First-principles data

Within r2SCAN+rVV10, ordered Ga0.5Al0.5Bi [#115] (with the lattice vectors of GaAlSb2) (remark: doubtful) is found to have an elastic tensor component C44 of 26.33 GPa, a VRH Poisson's ratio of 0.369, an aggregate compressional wave velocity VP of 3.593 km s⁻¹, an isotropic aggregate VS of 1.639 km s⁻¹ and a ΘD (elastic) of 179.4 K.